First-principles data

- monoclinic HfO2 (P21/c), F on O's site next to Sn on Hf's site, charge 0, spin 1/2, on the O site with 3 Hf at a mean 2.08 Å, about C1 symmetry, nucleus: O with 2 Hf at 2.01 to 2.10 Å and 1 Sn at 2.05 Å, 2.05 Å from the atom with the most spin: hybrid DFT (HSE06) (remark: this charge is never the stable one) isotropic hyperfine parameter a for ¹⁷O -71.6 MHz, anisotropic part b of the ¹⁷O hyperfine interaction (A∥ = a_iso + 2b) -11.4 MHz, electric quadrupole interaction constant eQV_zz/h of O-17 -2.29 MHz, EFG asymmetry parameter η 0.41, net unpaired spin inside the atomic Voronoi polyhedron 0.073 electrons, Ns↑ − Ns↓ in the atom's PAW sphere 0.008 electrons
- α-cristobalite SiO2(101) with 4.9 NH2 per nm², etch step (*O)SiF3 + HF(g) + NH3(g) → *OH + NH3(g) + SiF4(g) (HF breaking the last Si-O back bond, with NH3 as the proton's relay; once the site has reacted with 2 HF), 1.63 nm² cell: transition-state theory on r2SCAN+rVV10 (remark: this method missed its lab check on barriers; the products lie above the transition state; the surface is metastable, as it has a lower form) log10 of the rate constant in per second for surmounting the barrier from an intermediate at 25 °C 2.8, log10 of the rate constant in per second for surmounting the barrier from an intermediate at 250 °C 7.4, log10 of the rate constant in per second for surmounting the barrier from an intermediate at 600 °C 9.9
- cubic Y2O3 (Ia-3, no. 206), F_O-Ca_Y, charge +1, spin 1/2, on the Y site with 6 O at a mean 2.28 Å, about C1 symmetry, nucleus: F with 3 Y at 2.34 to 2.47 Å and 1 Ca at 2.43 Å, part of the defect, 3.65 Å from the atom with the most spin: hybrid DFT (HSE06) net unpaired spin inside the atomic Voronoi polyhedron 0.000 electrons
- HfC (Fm-3m, no. 225), B at a vacancy trap on the C sublattice, 6-fold Hf-coordinated B, relative to the defect-free host, chemical potentials of α-rhombohedral B and pure C: RPBE on rescaled r2SCAN geometries (remark: not checked against measurements) heat of solution without zero-point correction 1.25 eV